Simulation summary

formula  space group  method  remark  formation energy [eV per atom]
monoclinic Ca₂AlGaSb₂O₁₀  C2, #5  LDA  doubtful: it includes the strain energy of another functional's geometry  -2.6
tetragonal HfZrRu₂Sb₂  P4̄m2, #115  r²SCAN  -  -0.6
rhombohedral In₃Ga₂AsSb₄  R3m, #160  PBEsol  -  -0.1
rhombohedral Cu₂SnSb  R3̄m, #166  r²SCAN  doubtful: it relaxed to a cell whose proportions differ from the given one's by over 8%  0.2
orthorhombic La₂Ni₂Ga  Immm, #71  SevenNet-l3i5 (machine-learned potential)  -  -0.5
monoclinic CaLaZnTaO₆  Cm, #8  HSE06  -  -3.0
tetragonal LiAlSnS₄  I4̄, #82  SevenNet-l3i5 (machine-learned potential)  -  -0.9
tetragonal KNa₂VSe₄  I4̄2m, #121  r2SCAN-L  -  -1.1